Computed values

crystal	symmetry	functional	result
RaCuP$_{2}$O$_{7}$	P-1, #2	r²SCAN	ΔH$_{f}$ -2.42 eV atom⁻¹
Sc5AgGa4	P4/mmm	r²SCAN	Sc 3d projected DOS at the Fermi level (states/eV per Sc atom) 0.91; Ag 4d projected DOS at the Fermi level (states/eV per Ag atom) 0.15; Ga 4s projected DOS at the Fermi level (states/eV per Ga atom) 0.029; Ga 4p projected DOS at the Fermi level (states/eV per Ga atom) 0.19
Mg$_{8}$ZnIn$_{5}$	I-4, #82	r²SCAN	Zn 3d projected DOS at the Fermi level (states/eV per Zn atom) 0.005; In 5s projected DOS at the Fermi level (states/eV per In atom) 0.097; In 5p projected DOS at the Fermi level (states/eV per In atom) 0.54
CmTaO4	P2/c	r²SCAN	bulk modulus B 157 GPa
YBiOSe$_{2}$	P4/nmm, #129	r2SCAN+rVV10	ΔE$_{hull}$ 56 meV atom⁻¹; cohesive energy per atom 4.93 eV atom⁻¹; volumetric mass density 6.71 g/cc; SOC-corrected formation energy -1.851 eV atom⁻¹
PdC4N2H6Br2	P21/c	r2SCAN+rVV10 shifted to the HSE06 gap	long-wavelength refractive index 1.81; high-frequency dielectric constant ε$_{∞}$ 3.29; refractive index n (λ = 589 nm) 1.87; Δn (long-wavelength limit) 0.154; birefringence at 589 nm 0.164; Abbe coefficient 20
K2Na2HgP2	R-3m	r2SCAN+rVV10	first-neighbor distance r(Hg–P) 2.38 Å; first-neighbor distance r(Na–P) 3.08 Å; first-neighbor distance r(K–P) 3.21 Å
MgZrAu	P6$_{3}$/mmc, #194	r²SCAN	average volume per atom 19.7 A^3/atom
RbPbTaS$_{4}$	P2$_{1}$/m, #11	r2SCAN+rVV10 shifted to the HSE06 gap	long-wavelength refractive index 2.35; high-frequency dielectric constant ε$_{∞}$ 5.53; refractive index n (λ = 589 nm) 2.51; Δn (long-wavelength limit) 0.148; birefringence at 589 nm 0.198; Abbe coefficient 11
TlNpSn$_{2}$Cl$_{8}$	P-1, #2	HSE06	calculated direct gap E$_{g}$^dir 3.32 eV
C16H10F8I2O3S	P-1	r2SCAN+rVV10	average volume per atom 11.8 A^3/atom
Ti$_{6}$ZnIn	Pm-3, #200	r²SCAN	abs(C$_{Q}$) for Zn 0.584 MHz; highest Zn NQR frequency 0.159 MHz; principal EFG component V$_{zz}$ at the In site 0.06 ×10²¹ V/m²; EFG asymmetry parameter η at the In site 0.38; abs(C$_{Q}$) for In 1.09 MHz; highest In NQR frequency 0.180 MHz